{"formula": "weberite Ca2Sb2O7", "xc": "DFT-r2SCAN", "density [g/cm³]": 5.17, "energy above competing phases [meV/atom]": -81, "cohesive energy [eV/atom]": 5.01}
{"formula": "Ni(001) on Y2Si2O7(110) (thortveitite structure)", "xc": "r²SCAN+rVV10", "remark": "this method failed a lab check: a work of adhesion's change between two substrates", "work of separation [J/m²]": 1.34, "work of adhesion (at most twice the metal's surface energy) [J/m²]": 1.34, "contact angle [degrees]": 123}
{"formula": "Ge/Al0.4375Ga0.5625As0.375P0.625 on GaAs(110)", "xc": "HSE06 + SOC", "remark": "this method failed a lab check: barrier for electrons", "electron barrier from the first layer into the second [eV]": 0.182}
{"formula": "HfGe2(010) (Cmcm) on SrTiO3(100) (Pm-3m)", "xc": "r²SCAN+rVV10", "shortest distance across [Å]": 2.00, "interface dipole [eV]": 2.36}
{"formula": "Pm-3m Fe4N(111) on P-3c1 Mg4Nb2O9(0001)", "xc": "r²SCAN+rVV10", "shortest distance across [Å]": 2.03, "interface dipole [eV]": 1.96}
{"formula": "In0.25Ga0.75As0.3125P0.6875/In0.375Ga0.625As0.125P0.875, pseudomorphic on GaAs(001)", "xc": "HSE06 + SOC", "electron barrier from the first layer into the second [eV]": 0.00247, "hole barrier from the first layer into the second [eV]": 0.117, "calculated first layer's gap [eV]": 1.71, "calculated second layer's gap [eV]": 1.83}
{"formula": "I4/mcm Ni2B(110) on P21/c HfO2(11-1)", "xc": "r²SCAN+rVV10", "shortest distance across [Å]": 1.87, "interface dipole [eV]": 0.461}
{"formula": "F-43m GaSb(100) on Pnnm In4Te3(010)", "xc": "r²SCAN+rVV10", "work of separation [J/m²]": 0.538, "shortest distance across [Å]": 2.60, "interface dipole [eV]": -0.222}
{"formula": "PbHfO4", "sg": "P2_12_12", "xc": "DFT-r2SCAN", "volume [Å³ per atom]": 12.9}
{"formula": "YOF(01-12) (R-3m)/Al4C3(0001) (R-3m) heterointerface, lattice match 2", "xc": "r²SCAN+rVV10 with HSE06 band edges", "valence offset (film less substrate) [eV]": -3.61, "conduction offset (film less substrate) [eV]": 0.903}
{"formula": "film of PtW on amorphous SiO2", "xc": "DFT-r2SCAN", "remark": "a learned potential made the glass", "effective work function [eV]": 4.70, "work function of the parted electrode [eV]": 4.85, "unrelaxed work of separation [J/m²]": 0.647}
{"formula": "TeO2/GeS vdW heterojunction", "xc": "r²SCAN+rVV10", "binding energy [meV/Å²]": 16.8, "spacing [Å]": 2.99, "interface dipole [eV]": -0.0853}
{"formula": "WTeS/PdSe2 vdW heterojunction", "xc": "r²SCAN+rVV10 with HSE06 band edges", "remark": "this method failed a lab check: barrier for holes", "hole barrier from the lower sheet into the upper [eV]": 0.0528}
{"formula": "CaF2(111) (Fm-3m)/Ag3PS4(010) (Pmn2_1) heterointerface", "xc": "r²SCAN+rVV10 with HSE06 band edges", "valence offset (film less substrate) [eV]": -3.99, "conduction offset (film less substrate) [eV]": 3.20}
{"formula": "ZnO(11-20) (P6_3mc) covered by Pd7Se2(001) (P2_1/c)", "xc": "r²SCAN+rVV10 with HSE06 band edges", "remark": "this method failed a lab check: a barrier's change between two metals on one substrate", "electron barrier [eV]": 0.601, "hole barrier [eV]": 1.92}
{"formula": "P42/mnm TiO2(100) on P42/mnm SnO2(110), fit 2", "xc": "r²SCAN+rVV10", "work of separation [J/m²]": 1.41, "shortest distance across [Å]": 1.77, "interface dipole [eV]": -0.00497}